{"compound": "W3NiRh4", "space_group": "I4/mmm", "method": "r²SCAN", "colour CIELAB (L*)": 84, "colour CIELAB (a*)": 0.00, "colour CIELAB (b*)": 0.00, "colour CIELAB (C*)": 0.00}
{"compound": "CaMgNi", "space_group": "P6̄2m", "method": "r²SCAN", "colour CIELAB (L*)": 85, "colour CIELAB (a*)": 0.00, "colour CIELAB (b*)": 0.00, "colour CIELAB (C*)": 0.00}
{"compound": "Sc₆Pd₅Bi", "space_group": "Immm", "method": "r²SCAN", "colour CIELAB (L*)": 65, "colour CIELAB (a*)": 8, "colour CIELAB (b*)": 6, "colour CIELAB (C*)": 10}
{"compound": "Mg₄Au₅Sb", "space_group": "P4/mmm", "method": "r²SCAN", "colour CIELAB (L*)": 91, "colour CIELAB (a*)": 0.00, "colour CIELAB (b*)": 1, "colour CIELAB (C*)": 1}